Relaxed structures from a DFT study of interstitial F at the perfect screw dislocation in Si (Fd-3m)

They can include metastable forms and reference structures, such as a clean host or a free molecule. Learned potentials proposed many of the starting structures, and made any amorphous part.

The defect in the dipole's cell (FSi576, charge -1), relaxed in r2SCAN:
577
Lattice="20.3435 -18.8596 1.9249 19.8426 18.8596 -1.9245 0 0 15.3992" pbc="T T T"
Si 28.89 9.829 -0.963
Si 13.287 8.958 -0.684
Si 26.652 9.098 -0.738
Si 13.281 6.604 -0.622
Si 15.506 9.769 -0.55
Si 24.411 13.016 -0.58
Si 17.762 5.877 -0.461
Si 24.431 5.942 -0.538
Si 19.98 6.687 -0.453
Si 19.972 9.043 -0.494
Si 22.193 9.85 -0.539
Si 15.506 12.126 -0.518
Si 22.188 12.208 -0.487
Si 17.723 12.933 -0.446
Si 17.791 3.524 -0.32
Si 17.703 15.288 -0.314
Si 19.913 16.106 -0.294
Si 15.738 0.365 -0.024
Si 39.057 0.386 0.008
Si 19.848 18.457 -0.046
Si 13.572 -0.45 0.052
Si 5.593 0.443 0.081
Si 24.618 -3.546 0.41
Si 13.508 -2.808 0.363
Si 5.483 2.786 0.361
Si 34.512 3.471 0.371
Si 28.76 0.012 0.495
Si 32.283 2.65 0.487
Si 11.321 -3.694 0.645
Si 26.846 -2.786 0.573
Si 7.716 3.505 0.613
Si 11.309 -6.012 0.716
Si 7.709 5.879 0.708
Si 30.021 6.696 0.841
Si 29.145 -9.049 0.928
Si 29.146 -6.687 0.853
Si 30.022 9.052 0.918
Si 9.055 -6.674 1.04
Si 9.927 9.006 0.98
Si 9.925 6.644 1.056
Si 31.367 -5.937 1.205
Si 27.718 3.734 1.242
Si 27.76 6.054 1.169
Si 12.165 9.744 1.202
Si 25.54 9.863 1.235
Si 31.372 -3.571 1.314
Si 14.41 5.843 1.349
Si 25.543 12.225 1.298
Si 6.764 -2.66 1.375
Si 12.204 2.679 1.351
Si 16.632 6.645 1.44
Si 23.318 6.715 1.4
Si 16.627 9 1.391
Si 23.316 9.072 1.369
Si 18.846 9.807 1.431
Si 14.385 12.906 1.396
Si 4.544 -3.482 1.497
Si 33.592 -2.812 1.534
Si 25.55 2.793 1.509
Si 14.425 3.486 1.494
Si 21.101 5.907 1.479
Si 18.839 12.163 1.474
Si 21.056 12.971 1.461
Si 10.285 -0.546 1.605
Si 18.914 2.738 1.638
Si 21.124 3.551 1.613
Si 21.029 15.324 1.603
Si 33.476 -0.467 1.821
Si 23.327 -0.385 1.933
Si 2.194 0.418 1.906
Si 12.405 0.356 1.887
Si 18.992 0.388 1.909
Si 25.492 0.431 1.873
Si 35.697 0.36 1.91
Si 16.786 -0.43 1.958
Si 6.673 -0.337 2.028
Si 19.152 -16.122 2.177
Si 21.363 -15.306 2.201
Si 21.277 -3.543 2.219
Si 16.837 -2.782 2.191
Si 21.343 -12.952 2.333
Si 19.088 -6.701 2.343
Si 14.623 -3.584 2.293
Si 23.488 -2.731 2.271
Si 35.644 2.706 2.253
Si 4.357 3.573 2.287
Si 16.879 -12.219 2.37
Si 23.563 -12.152 2.412
Si 16.874 -9.86 2.423
Si 23.563 -9.796 2.446
Si 19.096 -9.058 2.383
Si 14.636 -5.937 2.421
Si 21.307 -5.898 2.357
Si 14.654 -13.022 2.455
Si 25.789 -6.643 2.526
Si 10.155 -2.768 2.514
Si 31.154 3.48 2.536
Si 12.417 -9.076 2.619
Si 25.785 -8.996 2.586
Si 12.419 -6.729 2.63
Si 28.043 -3.526 2.619
Si 28.03 -5.889 2.723
Si 8.814 2.865 2.659
Si 31.148 5.85 2.688
Si 28.782 0.494 2.907
Si 8.708 0.56 2.934
Si 28.89 9.842 2.897
Si 7.934 -5.859 3.032
Si 28.912 2.833 3.026
Si 11.06 5.844 3.049
Si 32.517 -6.769 3.124
Si 26.657 9.093 3.14
Si 7.946 -3.492 3.154
Si 30.255 -2.795 3.248
Si 11.063 3.48 3.188
Si 13.285 6.627 3.236
Si 26.65 6.738 3.154
Si 13.281 8.988 3.175
Si 24.434 5.935 3.32
Si 15.506 9.777 3.301
Si 22.189 9.842 3.309
Si 15.501 12.133 3.333
Si 24.407 13.006 3.261
Si 24.449 3.577 3.445
Si 17.756 5.869 3.387
Si 19.974 6.679 3.395
Si 19.969 9.035 3.353
Si 22.186 12.199 3.359
Si 17.718 12.941 3.407
Si 34.719 -3.598 3.452
Si 3.394 -2.714 3.479
Si 15.565 2.697 3.476
Si 17.78 3.513 3.526
Si 17.695 15.297 3.541
Si 36.928 -2.786 3.551
Si 22.239 2.767 3.559
Si 19.905 16.11 3.561
Si 3.238 -0.375 3.821
Si 26.731 -0.371 3.757
Si 36.873 -0.432 3.784
Si 15.61 0.356 3.833
Si 22.286 0.417 3.845
Si 39.079 0.386 3.833
Si 19.827 18.459 3.83
Si 13.384 -0.457 3.933
Si 20.098 -0.403 3.866
Si 5.405 0.438 3.9
Si 32.499 0.353 3.863
Si 22.49 -16.093 4.1
Si 18.022 -15.344 4.133
Si 17.953 -3.57 4.132
Si 20.163 -2.755 4.114
Si 13.494 -2.8 4.212
Si 30.398 -0.58 4.191
Si 5.469 2.795 4.212
Si 34.515 3.49 4.239
Si 18.003 -12.988 4.275
Si 24.685 -12.934 4.339
Si 20.224 -12.181 4.267
Si 20.219 -9.825 4.31
Si 15.755 -6.725 4.334
Si 22.436 -6.666 4.307
Si 17.974 -5.925 4.261
Si 24.63 -3.504 4.256
Si 13.535 -12.24 4.428
Si 15.756 -9.082 4.363
Si 22.441 -9.024 4.356
Si 24.658 -5.864 4.406
Si 26.849 -2.694 4.39
Si 32.295 2.679 4.378
Si 26.909 -12.157 4.512
Si 13.536 -9.885 4.496
Si 26.911 -9.804 4.527
Si 11.26 -3.52 4.461
Si 7.656 3.681 4.499
Si 11.267 -5.893 4.554
Si 7.669 5.999 4.574
Si 29.151 -6.701 4.71
Si 30.019 6.654 4.677
Si 29.142 -9.057 4.777
Si 9.932 9.016 4.831
Si 30.018 9.019 4.757
Si 9.05 -6.657 4.9
Si 9.922 6.66 4.902
Si 31.404 -6.037 5.03
Si 27.806 5.875 5.01
Si 31.422 -3.718 5.113
Si 27.808 3.49 5.088
Si 12.161 9.767 5.075
Si 25.526 9.883 5.082
Si 6.772 -2.693 5.195
Si 12.214 2.648 5.23
Si 14.41 5.826 5.196
Si 23.311 6.712 5.249
Si 16.628 8.997 5.238
Si 23.311 9.07 5.218
Si 25.529 12.235 5.151
Si 4.55 -3.498 5.335
Si 14.434 3.466 5.348
Si 21.094 5.909 5.328
Si 16.631 6.639 5.289
Si 18.848 9.806 5.278
Si 18.844 12.164 5.319
Si 14.385 12.908 5.255
Si 21.063 12.975 5.308
Si 33.604 -2.818 5.382
Si 25.574 2.784 5.37
Si 21.04 15.331 5.447
Si 8.691 0.532 5.455
Si 18.905 2.737 5.484
Si 21.115 3.554 5.46
Si 33.666 -0.46 5.696
Si 6.57 -0.371 5.734
Si 18.967 0.386 5.737
Si 25.673 0.443 5.69
Si 16.779 -0.435 5.763
Si 23.454 -0.38 5.774
Si 2.19 0.418 5.804
Si 35.828 0.363 5.767
Si 12.305 0.324 5.88
Si 19.158 -16.124 6.02
Si 21.37 -15.313 6.045
Si 16.827 -2.785 6.032
Si 14.616 -3.593 6.138
Si 21.289 -3.534 6.072
Si 23.505 -2.722 6.127
Si 35.672 2.704 6.097
Si 4.354 3.573 6.142
Si 21.35 -12.958 6.181
Si 16.88 -12.21 6.223
Si 19.098 -9.051 6.235
Si 19.093 -6.695 6.196
Si 21.313 -5.89 6.209
Si 14.658 -13.013 6.317
Si 23.57 -12.157 6.261
Si 16.876 -9.853 6.274
Si 23.564 -9.802 6.294
Si 14.632 -5.947 6.262
Si 12.406 -9.086 6.439
Si 25.792 -9.024 6.429
Si 12.408 -6.728 6.43
Si 25.787 -6.662 6.369
Si 28.012 -3.517 6.429
Si 8.821 2.752 6.366
Si 31.121 3.485 6.417
Si 10.164 -2.877 6.506
Si 31.135 5.855 6.545
Si 28.012 -5.883 6.561
Si 30.371 -0.598 6.693
Si 28.889 9.822 6.734
Si 10.269 -0.572 6.783
Si 7.916 -5.854 6.891
Si 11.043 5.839 6.891
Si 26.653 6.722 6.936
Si 32.507 -6.738 7.015
Si 7.915 -3.491 7.033
Si 30.261 -2.906 6.954
Si 28.915 2.75 7.046
Si 11.03 3.473 7.009
Si 13.289 8.954 7.013
Si 26.656 9.075 6.952
Si 13.281 6.601 7.077
Si 15.506 9.768 7.149
Si 24.407 13.023 7.116
Si 17.762 5.876 7.239
Si 24.436 5.931 7.16
Si 19.979 6.686 7.247
Si 19.971 9.042 7.205
Si 22.192 9.849 7.159
Si 15.507 12.125 7.181
Si 22.188 12.208 7.211
Si 34.714 -3.598 7.307
Si 3.412 -2.712 7.32
Si 15.582 2.704 7.336
Si 24.445 3.577 7.29
Si 17.723 12.933 7.254
Si 36.921 -2.783 7.413
Si 22.235 2.767 7.399
Si 17.792 3.523 7.381
Si 17.703 15.288 7.386
Si 19.913 16.106 7.405
Si 32.404 0.318 7.57
Si 22.284 0.414 7.646
Si 3.366 -0.371 7.678
Si 20.08 -0.403 7.692
Si 26.668 -0.377 7.725
Si 36.867 -0.434 7.685
Si 15.737 0.364 7.678
Si 39.057 0.387 7.709
Si 19.847 18.457 7.655
Si 13.572 -0.451 7.753
Si 5.592 0.443 7.78
Si 22.484 -16.089 7.959
Si 18.038 -15.337 7.979
Si 17.945 -3.565 7.978
Si 20.157 -2.754 7.959
Si 28.788 0.533 7.993
Si 18.011 -12.983 8.121
Si 20.229 -12.179 8.113
Si 17.967 -5.92 8.11
Si 24.646 -3.511 8.106
Si 13.507 -2.81 8.062
Si 5.482 2.786 8.06
Si 34.527 3.477 8.075
Si 24.687 -12.932 8.197
Si 20.222 -9.824 8.157
Si 15.752 -9.079 8.214
Si 22.444 -9.022 8.203
Si 15.747 -6.722 8.184
Si 22.438 -6.666 8.156
Si 32.31 2.651 8.192
Si 13.523 -12.225 8.28
Si 13.523 -9.861 8.344
Si 24.662 -5.869 8.252
Si 11.32 -3.697 8.344
Si 26.866 -2.703 8.257
Si 7.715 3.505 8.312
Si 26.904 -12.136 8.41
Si 26.909 -9.786 8.403
Si 11.307 -6.016 8.415
Si 7.709 5.879 8.407
Si 30.016 6.682 8.531
Si 29.145 -9.045 8.627
Si 29.146 -6.683 8.551
Si 30.022 9.04 8.611
Si 9.054 -6.679 8.738
Si 9.927 9.006 8.677
Si 27.765 6.011 8.849
Si 9.925 6.644 8.755
Si 31.363 -5.917 8.895
Si 27.744 3.687 8.905
Si 12.165 9.742 8.893
Si 25.538 9.872 8.915
Si 31.361 -3.544 8.994
Si 14.41 5.842 9.048
Si 25.541 12.231 8.987
Si 6.763 -2.658 9.074
Si 12.204 2.678 9.051
Si 16.632 6.644 9.139
Si 23.32 6.713 9.095
Si 16.627 9 9.09
Si 23.317 9.071 9.065
Si 18.846 9.807 9.13
Si 14.384 12.904 9.094
Si 4.543 -3.476 9.194
Si 33.588 -2.809 9.234
Si 25.562 2.799 9.22
Si 14.425 3.485 9.194
Si 21.102 5.907 9.177
Si 18.839 12.162 9.173
Si 21.056 12.971 9.16
Si 10.285 -0.546 9.304
Si 18.917 2.737 9.339
Si 21.128 3.551 9.313
Si 21.029 15.324 9.302
Si 33.469 -0.465 9.521
Si 23.338 -0.383 9.626
Si 2.193 0.419 9.606
Si 12.405 0.356 9.586
Si 18.993 0.388 9.612
Si 25.499 0.442 9.551
Si 35.693 0.361 9.613
Si 16.787 -0.43 9.66
Si 6.673 -0.336 9.728
Si 19.156 -16.121 9.875
Si 21.366 -15.305 9.899
Si 21.282 -3.54 9.917
Si 16.836 -2.782 9.891
Si 21.345 -12.95 10.031
Si 19.09 -6.699 10.041
Si 14.623 -3.585 9.993
Si 23.493 -2.726 9.967
Si 35.658 2.709 9.951
Si 4.356 3.573 9.986
Si 16.881 -12.216 10.069
Si 23.564 -12.15 10.11
Si 16.876 -9.858 10.121
Si 23.565 -9.793 10.144
Si 19.098 -9.055 10.082
Si 14.634 -5.939 10.12
Si 21.309 -5.894 10.056
Si 14.658 -13.02 10.155
Si 25.791 -6.636 10.223
Si 10.155 -2.768 10.212
Si 31.162 3.502 10.225
Si 12.414 -9.082 10.315
Si 25.785 -8.991 10.284
Si 12.418 -6.734 10.327
Si 28.041 -3.509 10.297
Si 28.028 -5.877 10.415
Si 8.813 2.866 10.359
Si 31.156 5.868 10.382
Si 28.802 0.566 10.53
Si 8.708 0.56 10.633
Si 28.893 9.848 10.587
Si 7.933 -5.857 10.727
Si 28.916 2.885 10.739
Si 11.06 5.845 10.748
Si 32.517 -6.771 10.807
Si 26.639 6.776 10.803
Si 26.653 9.118 10.818
Si 7.946 -3.49 10.851
Si 30.25 -2.79 10.938
Si 11.062 3.48 10.887
Si 13.285 6.629 10.934
Si 13.281 8.989 10.871
Si 24.436 5.943 11.019
Si 15.506 9.777 11
Si 22.19 9.843 11.005
Si 15.5 12.132 11.031
Si 24.408 13.005 10.957
Si 34.718 -3.6 11.148
Si 24.456 3.584 11.148
Si 17.757 5.87 11.087
Si 19.976 6.68 11.093
Si 19.97 9.036 11.052
Si 22.187 12.2 11.058
Si 17.717 12.94 11.106
Si 3.394 -2.713 11.179
Si 15.565 2.698 11.175
Si 17.78 3.514 11.225
Si 17.694 15.296 11.239
Si 36.927 -2.787 11.25
Si 22.246 2.773 11.261
Si 19.905 16.109 11.261
Si 26.77 -0.346 11.418
Si 3.238 -0.374 11.521
Si 36.868 -0.433 11.485
Si 15.611 0.358 11.534
Si 22.302 0.422 11.541
Si 39.076 0.385 11.534
Si 19.827 18.458 11.529
Si 13.384 -0.456 11.633
Si 20.11 -0.399 11.567
Si 5.405 0.439 11.6
Si 32.485 0.354 11.569
Si 22.489 -16.092 11.8
Si 18.032 -15.342 11.832
Si 17.957 -3.566 11.831
Si 20.169 -2.751 11.812
Si 13.494 -2.799 11.91
Si 30.368 -0.572 11.855
Si 5.469 2.796 11.912
Si 34.533 3.5 11.931
Si 18.007 -12.985 11.973
Si 24.684 -12.934 12.038
Si 20.227 -12.179 11.966
Si 20.221 -9.822 12.008
Si 15.759 -6.72 12.032
Si 22.44 -6.66 12.005
Si 17.977 -5.92 11.96
Si 24.641 -3.493 11.952
Si 13.543 -12.228 12.124
Si 15.761 -9.076 12.061
Si 22.444 -9.02 12.054
Si 24.663 -5.856 12.104
Si 26.861 -2.674 12.076
Si 32.315 2.696 12.05
Si 26.908 -12.158 12.211
Si 13.541 -9.876 12.194
Si 26.91 -9.804 12.224
Si 11.261 -3.517 12.159
Si 7.656 3.681 12.198
Si 11.268 -5.89 12.25
Si 7.669 5.999 12.273
Si 29.148 -6.702 12.401
Si 30.029 6.689 12.365
Si 29.14 -9.058 12.473
Si 9.931 9.017 12.529
Si 30.025 9.046 12.453
Si 9.051 -6.652 12.595
Si 9.922 6.66 12.601
Si 31.407 -6.057 12.717
Si 27.762 3.663 12.692
Si 27.783 6.006 12.68
Si 31.432 -3.745 12.78
Si 12.162 9.765 12.774
Si 25.527 9.885 12.777
Si 25.53 12.237 12.848
Si 6.773 -2.693 12.894
Si 12.214 2.648 12.929
Si 14.41 5.829 12.895
Si 23.311 6.72 12.946
Si 16.628 8.998 12.938
Si 23.31 9.076 12.918
Si 4.551 -3.499 13.033
Si 14.434 3.468 13.048
Si 21.095 5.912 13.027
Si 16.632 6.64 12.989
Si 18.849 9.807 12.977
Si 18.844 12.164 13.019
Si 14.385 12.906 12.954
Si 21.063 12.974 13.008
Si 33.603 -2.825 13.078
Si 25.59 2.803 13.079
Si 21.04 15.33 13.147
Si 8.691 0.532 13.154
Si 18.906 2.739 13.183
Si 21.116 3.557 13.158
Si 33.657 -0.464 13.394
Si 6.571 -0.371 13.433
Si 18.973 0.389 13.436
Si 25.714 0.45 13.365
Si 16.783 -0.431 13.462
Si 23.479 -0.367 13.473
Si 2.191 0.417 13.505
Si 35.821 0.361 13.468
Si 12.304 0.325 13.579
Si 19.159 -16.125 13.722
Si 21.371 -15.315 13.747
Si 16.831 -2.78 13.731
Si 14.62 -3.587 13.837
Si 21.296 -3.527 13.771
Si 23.515 -2.716 13.824
Si 35.667 2.703 13.796
Si 4.354 3.572 13.842
Si 21.349 -12.96 13.88
Si 16.888 -12.204 13.92
Si 19.102 -9.047 13.933
Si 19.097 -6.69 13.894
Si 21.317 -5.886 13.907
Si 14.667 -13.001 14.012
Si 23.569 -12.16 13.96
Si 16.881 -9.847 13.973
Si 23.562 -9.805 13.993
Si 14.637 -5.939 13.96
Si 12.414 -9.07 14.136
Si 25.791 -9.029 14.127
Si 12.412 -6.716 14.128
Si 25.784 -6.669 14.066
Si 28.011 -3.53 14.121
Si 8.821 2.753 14.065
Si 31.206 3.591 14.082
Si 10.164 -2.877 14.205
Si 31.167 5.941 14.243
Si 28.01 -5.894 14.258
Si 30.419 -0.723 14.401
Si 10.269 -0.572 14.483
Si 7.918 -5.854 14.588
Si 30.285 -3.011 14.65
Si 28.935 3.287 14.634
Si 11.043 5.841 14.59
Si 26.642 6.753 14.647
Si 32.508 -6.741 14.713
Si 7.915 -3.491 14.731
Si 11.03 3.474 14.709
F 28.856 1.555 14.887
Si 34.713 -3.601 15.005
Si 3.414 -2.716 15.02
Si 15.581 2.706 15.034
Si 24.44 3.587 14.986
Si 36.92 -2.785 15.111
Si 22.233 2.771 15.098
Si 32.398 0.312 15.272
Si 22.295 0.419 15.344
Si 26.572 -0.478 15.438
Si 3.367 -0.374 15.378
Si 20.088 -0.4 15.389
Si 36.867 -0.435 15.382
Si 22.484 -16.091 15.661
Si 18.035 -15.339 15.68
Si 17.95 -3.558 15.677
Si 20.161 -2.749 15.658
Si 18.008 -12.985 15.821
Si 20.227 -12.183 15.813
Si 17.974 -5.913 15.809
Si 24.686 -12.933 15.898
Si 20.218 -9.829 15.857
Si 15.765 -9.062 15.913
Si 22.439 -9.032 15.903
Si 15.755 -6.709 15.884
Si 22.428 -6.679 15.856
Si 13.556 -12.182 15.977
Si 13.539 -9.828 16.044
Si 24.65 -5.895 15.953
Si 26.903 -12.138 16.109
Si 26.908 -9.788 16.103
